Computed values

V_Si near the polar-face nitrided SiO2–4H-SiC interface, 5.8 Å into the 4H-SiC from interface 1, the Si face, (0001), of 4H-SiC against nitrided SiO2, at a site bonded to 4 C by HISS (remark: one site in one model; the same calculation in HSE06 missed its lab check) => position of the -1/-2 charge transition level relative to the valence-band maximum of 4H-SiC 2.72 eV